DFT results

At the GGA-PBEsol level, 4H-SiC (started as P63mc (form 1)) shows an energy relative to the P3m1 structure of -534.7 meV/atom.
According to PET-OMAD-S (machine-learned potential), SnPbSi<sub>6</sub> [R3m, rhombohedral] (on the lattice of SnGeSi6) (remark: without LO-TO splitting) has a highest zone-center phonon frequency of 500 cm-1.
According to PBEsol+D3(BJ), Cu<sub>6</sub>GaSn [Pmm2, orthorhombic] has a density of states within about 0.2 eV of the Fermi level of 0.281 states/eV per atom.
At the vdW-DF-C09 level, ZrTiSi2 [P21/m] (+0.8% biaxial strain in the (001) plane) shows a theoretical band gap of 0.0 eV.
In the lab, unstrained FeF2 (P42/mnm) shows an ordered moment of 4 μB (for Fe, 23 K). At the r²SCAN+rVV10 level, rutile FeF<sub>2</sub> (+2.25% shear strain between [110] and [001]) shows a largest spin moment on one atom of 3.408 μB.
According to rev-vdW-DF2, AlB<sub>3</sub>N<sub>4</sub> [P-6m2, hexagonal] has a theoretical band gap of 0.0 eV.
At the GGA-PBE level, AgAuRe2O8 [I-4] (remark: doubtful) shows a hole mass (harmonic mean over directions) of 2.235 m_e.
According to GGA-PBE, a 2D sheet of ordered Hf<sub>0.5</sub>Ti<sub>0.5</sub>SSe has a lattice constant a of 3.601 Å, a lattice constant b of 6.230 Å, a mean distance to the nearest neighbour of 2.509 Å, a height between the outermost atoms of 3.028 Å, a shortest distance from Hf to its first shell of neighbours of 2.515 Å and a longest distance from Hf to its first shell of neighbours of 2.684 Å.